First-principles data

formula	space group	system	theory	result
intermetallic CuRu$_{4}$Ni$_{3}$	No. 10	-	MACE-MPA-0 (machine-learned potential)	bulk modulus B 229 GPa
Pt2SeO	P4/mmm	-	MACE-MPA-0 (machine-learned potential)	E$_{f}$ 0.37 eV per atom
intermetallic Fe$_{5}$Pt$_{2}$PdNi$_{2}$	No. 123	under biaxial strain of +1.2% in the (100) plane	r2SCAN	magnetic moment per atom 1.74 μB per atom
barium vanadium oxide (Ba$_{5}$V$_{5}$O$_{14}$)	No. 164	-	HSE06	largest atomic spin magnetic moment 2.190 Bohr magnetons